Computed values

When inward diffusion of F at the Ru(0001) surface (1.7 F atoms/nm², from its most stable site on the surface to that 2.15 to 4.3 Å deep) is calculated with r2SCAN+rVV10 + harmonic transition-state theory on rescaled rev-vdW-DF2 geometries and vibrations (remark: not checked against measurements), the log10 k (k in s⁻¹) at 200 °C is -72.9, the log10 k (k in s⁻¹) at 300 °C is -58.2 and the log10 k (k in s⁻¹) at 400 °C is -47.9.
We ran rev-vdW-DF2//r2SCAN+rVV10 on the reaction Hf(NMe2)4 → C8H23HfN4* + H* (by C-H scission; Hf(NMe2)4 = tetrakis(dimethylamido)hafnium) at a full inhibitor layer of aniline (bound by aniline → C6H6N* + ½ H2; 2.6 per nm²) on bare Mo(110) (1.54 nm² cell) (remark: not checked against measurements; a product has no bond to the surface, and might desorb) and found that its final-state energy with products adsorbed, relative to reactants at infinite separation is 0.38 eV.
When gaseous ScOBr (name: bromooxoscandium) is calculated with ωB97M-V without VV10//ωB97X-D3(BJ) (remark: not checked against measurements), the mean static electronic polarisability is 8.12 Å3.
When m-ZrO2 (space group P21/c) with substitutional Al at 6.25% and Ge at 3.12% of cation sites plus charge-compensating vacancies at 1.56% of O sites (stress-free, one quasi-random Zr29Al2GeO63 cell) is calculated with r2SCAN, the average clamped static dielectric constant is 19.9, the lowest principal low-frequency permittivity at constant strain, electronic plus ionic is 17.3, the middle eigenvalue of the static dielectric tensor at fixed strain is 20.3 and the maximum principal value of the clamped static dielectric tensor (constant strain) is 22.2.
When gaseous MnO2Cl (name: chlorodioxomanganese) is calculated with ωB97M-V//ωB97X-D3(BJ) (remark: a ground state's spin is unsure; spin-contaminated), the proportion of O 2p character in the vertically ionised molecular orbital is 56 %, the proportion of Cl 3p character in the vertically ionised molecular orbital is 22 %, the proportion of Mn 3d character in the vertically ionised molecular orbital is 20 % and the root-mean-square radius of the orbital emptied on vertical ionisation is 1.7 Å.
When Hf substituting for Si in zinc-blende SiGe (F-43m) (an ordered alloy, charge 0, atom: Si with 4 Ge at 2.39 to 2.41 Å, 4.0 Å from the defect) is calculated with PBEsol ΔSCF on r2SCAN geometries (remark: such values missed their lab check; one k-point can split like atoms by about 0.3 eV; the frozen core may make Si's shifts 10 to 20% too large), the Si 2p BE shift vs. pristine crystal is 0.02 eV.
When an O atom (bonded to 2 In and 2 Ga; 3.23 Å from the defect) at an O vacancy (charge 0; the missing O was bonded to 1 In and 3 Ga; nearest metals In at 1.8 Å, Ga at 1.9 Å, Ga at 2.3 Å, Ga at 2.3 Å and Ga at 3.2 Å) in amorphous oxide of In and Ga in the atomic ratio 1:2 is calculated with LAK on r2SCAN geometries (remark: such values missed their lab check; a learned potential made the glass), the ¹⁷O C_Q is -2.42 MHz.
When a Si dangling bond (backed by three Si, a model of the Pb1 centre) with added F near the interface of Si4O5N2 on Si(001) (1.1 Å into the Si from interface 2) is calculated with r2SCAN (remark: one site in one model; the site was built around H, so may be tight; a lower structure may be missing; not checked against measurements), the binding energy of F relative to a free F atom (positive if bound), charge state 0 before and after binding is 5.49 eV, the binding energy relative to an isolated F atom with the Fermi level at the Si valence band maximum (positive = bound) is 5.49 eV, the energy gained on binding a free fluorine atom when the Fermi level lies at silicon mid-gap is 5.49 eV and the binding energy Eb with respect to a free F atom (EF at the Si CBM, Eb > 0 if bound) is 5.49 eV.
We ran r2SCAN ΔSCF on an O atom (neighbours Zn at 1.87 Å (which has 4 O), In at 2.04 Å (5 O), In at 2.10 Å (4 O); 2.84 Å from the defect) at interstitial H (charge -1; as H on metal; nearest metals In at 1.7 Å, Ga at 2.8 Å, Ga at 3.5 Å and Zn at 3.7 Å) in reduced-density amorphous InGaZnO4 (ρ = 4.75 g cm⁻³) (remark: not checked against measurements; a learned potential made the glass; usually not the lowest form at this charge; without the cell's charged background, about 0.2 eV higher per unit of positive charge) and found that its O 1s core-level shift (CLS) from the mean O binding energy in the pristine film is -0.98 eV.
We ran r2SCAN on H interstitial in amorphous Ga2O3 (180-atom sample no. 8) (remark: a learned potential made the glass; not checked against measurements; the RPA puts such levels lower in energy) and found that its (+1/-1) CTL below the CBM (minimum-energy site for each charge, hydridic H only at -1) is -0.33 eV and its energy separation EC − ET for the +1/-1 transition between the lowest-energy sites of the two charge states is -0.33 eV.
When polar orthorhombic (Pca21) HfO2 with Cd on 9.38% of the cation sites and compensating vacancies on 4.69% of the O sites (stress-free, one quasi-random Hf29Cd3O61 cell) is calculated with r2SCAN (remark: not checked against measurements), the a is 5.231 Å, the b-axis length is 5.053 Å and the lattice parameter c is 5.094 Å.
When an O atom (neighbours Ga at 1.87 Å (which has 3 O), Ga at 1.88 Å (5 O), Ga at 1.95 Å (5 O); 2.82 Å from the defect) at an O vacancy holding one H (charge 0; as H on metal; the missing O was bonded to 3 Ga; nearest metals Ga at 1.7 Å, Ga at 1.8 Å, Ga at 2.0 Å, Ga at 3.2 Å and Ga at 3.5 Å) in amorphous oxide of Ga and Zn in the atomic ratio 5:1 is calculated with HSE06 on r2SCAN geometries (remark: not checked against measurements; a learned potential made the glass; this form is never the stable one in HSE06), the Fermi contact coupling A_iso of ¹⁷O is -81.2 MHz, the smallest-magnitude principal value of the ¹⁷O hyperfine tensor is -73.3 MHz, the principal value of A(¹⁷O) with the second-largest magnitude is -73.7 MHz and the largest-magnitude ¹⁷O A-tensor principal component is -96.7 MHz.
When slip by 1/2[1-10] on (111) in ZnTe (F-43m) (in the shuffle set, under 3% compressive strain along the plane's normal, counting the work against that constant stress) is calculated with r2SCAN, the slip vector magnitude is 4.324 Å.
When a 2-atom Mo cluster on α-cristobalite SiO2(101) with 4.9 NH2 per nm² (lowest form found, unreacted with the surface) is calculated with PBEsol (remark: the same calculation in r2SCAN+rVV10 missed its lab check; the surface is metastable, as it has a lower form), the cluster binding energy per atom vs. separated adatoms on the surface (positive = bound) is 2.59 eV, the E_detach (one atom to an isolated adatom) is 5.18 eV, the formation energy per atom relative to the bulk metal is 4.12 eV and the mean adsorption energy per atom relative to free atoms (positive = exothermic) is 3.00 eV.
When Pb on Ge's site at the coherent twin boundary on (111) in Ge (Fd-3m) (charge 0) is calculated with r2SCAN (VASP), the ΔV_rel at a site remote from the fault plane is 14.8 Å3.
When a Zn atom (neighbours O at 1.91, 1.93, 2.06, 2.24 and 2.25 Å; nearest metal Ga at 2.87 Å; 2.76 Å from the defect) at interstitial H (charge +1; as a hydroxyl; nearest metals Zn at 2.3 Å, Ga at 2.4 Å, Ga at 2.7 Å, Zn at 2.8 Å and Zn at 3.2 Å) in a-In–Ga–Zn–O with cation ratio In:Ga:Zn = 1:1:4 is calculated with HSE06 on r2SCAN geometries (remark: such values missed their lab check; a learned potential made the glass; includes a lasting rearrangement of the glass), the zinc-67 quadrupolar coupling C_Q is -32.2 MHz and the electric field gradient asymmetry parameter is 0.41.
We ran B2GP-PLYP-D3(BJ)//ωB97X-D3(BJ) on gaseous NbO(OH) (name: hydroxooxoniobium) (remark: the singlet is spin-contaminated, so the true gap is probably about twice this) and found that its electronic energy difference (singlet minus triplet) is 0.20 eV.
When antipolar orthorhombic (Pbca) HfO2 with Mg on 6.25% of the cation sites and compensating vacancies on 3.12% of the O sites (stress-free, one quasi-random Hf30Mg2O62 cell) is calculated with PBEsol (remark: not checked against measurements), the energy referenced to the polar Pca21 structure is -9.8 meV per formula unit.
We ran DD-PBE0 on r2SCAN+rVV10 geometries on a rutile-type TiO2–ZrO2 superlattice with (100) interfaces (2 and 1 cation planes in turn, stress-free, space group Pnn2) (remark: not checked against measurements; the rutile cell can't hold a distortion that may lower it) and found that its calculated band gap Eg is 3.59 eV.
When the gas-phase reaction Si(CH3)3(N(CH3)2) + SiH(OSiH3)3 → Si(CH3)3(Si(OSiH3)3) + HN(CH3)2 (second reactant: a molecular model of a hydride; surface modeled: silica) is calculated with PW6B95-D3(BJ)//ωB97X-D3(BJ) (remark: not checked against measurements), the activation enthalpy at 298 K relative to the separated reactants on the singlet surface is 179.6 kJ mol⁻¹.
We ran rev-vdW-DF2 on CHCHCHCHCCHCHCH on the Al-terminated (001) surface of θ-phase CuAl2 and found that its net charge of the adsorbed species by Bader analysis is -3.65 e, its change in work function due to adsorption of one adsorbate per 1.46 nm² is -0.08 eV and its highest-frequency harmonic mode of the adsorbate is 3016 1/cm.
We ran r2SCAN on a Zn atom (neighbours O at 1.93, 1.99 and 2.01 Å; nearest metal Zn at 2.69 Å; 2.11 Å from the defect) at an O vacancy holding one H (charge 0; as H on metal; the missing O was bonded to 1 Ga and 2 Zn; nearest metals Ga at 1.8 Å, Zn at 1.9 Å, Zn at 2.1 Å, Zn at 3.0 Å and Ga at 3.4 Å) in amorphous oxide of Ga and Zn in the atomic ratio 1:2 (remark: not checked against measurements; a learned potential made the glass; the isotropic part lacks core polarization; this form is never the stable one in HSE06) and found that its a_iso(⁶⁷Zn) is 105 MHz, its ⁶⁷Zn HFC tensor principal value of least magnitude is 93.0 MHz, its ⁶⁷Zn hyperfine principal value (intermediate in magnitude) is 98.0 MHz and its largest-magnitude principal value of the ⁶⁷Zn hyperfine tensor is 124 MHz.
When Yb-doped layered hexagonal AlN (25% of cation sites, layers held flat) (stress-free, one quasi-random Al36Yb12N48 cell) is calculated with r2SCAN+rVV10, the ECN of Al is 4.3, the mean bond length of aluminum atoms is 1.966 Å, the ECN of Yb is 4.8, the mean bond length of ytterbium atoms is 2.199 Å, the ECN of N is 4.1 and the mean bond length of nitrogen atoms is 2.004 Å.
We ran rev-vdW-DF2 on an ordered monolayer of the phosphonic acid C11H25O3P (R-PO(OH)2 → RPO3H* + H*, R = undecyl, H* on a surface anion) on clean monoclinic ZrO2(-111) (4.51 molecules per nm², 2 per cell) (remark: this kind of calculation missed its lab check; a proton has passed between the heads, so the equation gives their average form) and found that its SAM thickness (uncoated surface's top atom to molecules' top atom, H atoms excluded) is 13.3 Å.
When In-doped layered hexagonal AlN (50% of cation sites, layers held flat) (stress-free, one quasi-random Al24In24N48 cell) is calculated with r2SCAN+rVV10, the unit-cell volume per cation site is 24.47 Å3 and the ratio of the c to the a lattice parameter is 1.317.
When wurtzite-structure AlN with 37.5% of its cation sites occupied by Sc (stress-free, one quasi-random Al30Sc18N48 cell) is calculated with HSE06 on r2SCAN+rVV10 geometries (remark: this method missed its lab check), the calculated band gap Eg (counting any defect levels) is 4.55 eV.
When atomic I adlayer on Ir(111) (1.03 nm² cell) is calculated with r2SCAN+rVV10//rev-vdW-DF2, the ΔEf per adsorbate at 1.0 nm^-2 vs. I2(g), mean is -2.31 eV, the ΔEf per adsorbate at 1.9 nm^-2 vs. I2(g), mean is -2.26 eV, the ΔEf per adsorbate at 2.9 nm^-2 vs. I2(g), mean is -2.22 eV, the ΔEf per adsorbate at 3.9 nm^-2 vs. I2(g), mean is -2.18 eV, the ΔEf per adsorbate at 4.8 nm^-2 vs. I2(g), mean is -2.08 eV and the ΔEf per adsorbate at 5.8 nm^-2 vs. I2(g), mean is -1.97 eV.
When oxygen-deficient ferroelectric o-phase HfO2 (Pca2_1), uncompensated, O-site vacancy fraction 1.56% ((111) film at +2% biaxial strain, Hf32O63 cell) is calculated with r2SCAN+rVV10, the volumetric mass density is 10.314 g/cc and the effective polar phonon frequency ω_eff is 291 1/cm.
We ran r2SCAN+rVV10//rev-vdW-DF2 on SiCl2SiCl3 adsorbed on Si-terminated ZrSi2(021) (axes c < a < b) (remark: the same calculation in rev-vdW-DF2 missed its lab check) and found that its ΔEf (vs. HCl(g), SiH4(g), H2(g)) is -5.42 eV.
When rock salt Al0.75Sc0.25N with P on 8.33% of the anion sites (stress-free, one quasi-random Al36Sc12P4N44 cell) is calculated with r2SCAN (remark: not checked against measurements), the a is 4.305 Å.
When a C atom (in C10H24N3W; bonded to 3 H and N; one of 2 alike) of the adsorbed product of the step N-H* + W(NtBu)2(NMe2)2 → N-W(NtBu)2(NMe2)* + HNMe2 on NH2/NH-terminated β-Si3N4(0001) with 6.0 NH2 nm⁻² and 6.0 NH nm⁻² (coverage 0.67 per nm²) is calculated with r2SCAN ΔSCF on r2SCAN+rVV10 geometries (remark: its lab check passed, but had no case like this; the product may have lower forms), the C 1s XPS peak position on a binding-energy scale zeroed at the adsorbate-free surface's vacuum level and calibrated with one measured line is 289.87 eV.
When an O atom (bonded to 2 In, 1 Ga and 1 Zn; 3.74 Å from the defect) at interstitial H (charge -1; as a hydroxyl; nearest metals Zn at 2.3 Å, In at 2.5 Å, Ga at 2.6 Å, In at 2.8 Å and In at 3.4 Å) in a-In–Ga–Zn–O with cation ratio In:Ga:Zn = 3:2:1 is calculated with r2SCAN (remark: not checked against measurements; a learned potential made the glass; it may ionize in a larger cell; metals trap two of the electrons, and in HSE06 such forms are almost never as stable as charge +1; without the cell's charged background, about 0.2 eV higher per unit of positive charge; with the core hole its sign may differ), the initial-state O 1s core-level binding energy shift relative to the O average in the defect-free film is -0.04 eV and the O 1s BE shift (initial state only, same atom, defective minus pristine) is 0.34 eV.